DFT results

| Formula | Space group | Case | Method | Result |
|---|---|---|---|---|
| La₄BiAs₂Se | P2/m, #10 | V_{As}[0] defect (site 1 of 2), 32-atom supercell, referenced to the pure elements | PET-MAD-S 1.6 (machine-learned potential) | formation energy 4.34 eV |
| calcium rhodium silicide (CaRhSi) | P4/nmm, #129 | (100) face, 6.1 Å slab | mBEEF | work function 3.60 eV |
| iron nitride (Fe₃N₂) | Pnma, #62 | (100) face, 11.4 Å slab | HISS | density of states within about 0.2 eV of the Fermi level 0.066 states/eV per atom; spin polarisation near the Fermi level -44.84 %; largest spin moment on one atom 3.221 μB |
| Ca-Ir-Sn compound CaIrSn₃ | I4mm, #107 | Hᵢ[0] defect, supercell size: 25 atoms | r2SCAN | largest shift of a host atom 0.367 Å |
| Ba2HfSe4 | P21/m | - | HSE06 | formation energy -1.93 eV/atom |
| strontium nickel tin antimonide (Sr₂Ni₄SnSb₃) | P-4m2, #115 | Ni_{Sb}[0] defect (4-fold site), 30-atom supercell, referenced to the pure elements | PET-OMat-S (machine-learned potential) | formation energy 1.34 eV |
| Au-Cu-In-Sn compound Au₂Cu₃InSn₆ | P-3m1, #164 | V_{Cu}[0] defect (next to 2 Au and 6 Sn), supercell size: 36 atoms | r2SCAN+SOC | density of states within about 0.4 eV of the Fermi level 0.377 states/eV per atom |
| CsHSe | R3m, #160 | Hᵢ[0] defect, 36-atom supercell, referenced to the pure elements | SevenNet-0 (machine-learned potential) | formation energy 1.11 eV |
| Cs₂K₂CdAsP | R3m, #160 | - | PBEsol | mean electron effective mass 0.28 m_e |
| hafnium aluminum nitride (Hf₃AlN) | Cmcm, #63 | Mo_{Hf} defect (14-fold site), 1 of 18 replaced | HSE06 | density of states within about 0.4 eV of the Fermi level 0.364 states/eV per atom |
| ordered Zr₀.₂₅Ti₀.₇₅N | Cmmm, #65 | O_{N} defect (next to 5 Ti and 1 Zr), 25% O doping | PBEsol | density of states within about 0.4 eV of the Fermi level 0.381 states/eV per atom |
| Y-Mn-Au compound YMnAu₄ | - | (110) thin film, approximately 8 Å thick, with Ag on the outermost Au sites | PBEsol | density of states within about 0.2 eV of the Fermi level 0.554 states/eV per atom; largest spin moment on one atom 4.089 μB |